{"compound": "clean (001)-oriented C54 TiSi2 surface", "system": "surface Ti atom (bonded to 8 Si, and to N of the adsorbate; 0.1 Å below the adsorbate-free surface's top heavy atom) beside reacted N2O (split into N2 (on Ti) and O (on Si and Ti)), coverage = 0.64/nm2", "method": "r²SCAN+rVV10", "remark": "the thin slab distorts; the surface is metastable, as it has a lower form; other products may be lower", "shortest bond length Ti-Si [Å]": 2.52, "longest bond length Ti-Si [Å]": 2.85, "bond length Ti-N (to the adsorbate) [Å]": 2.13}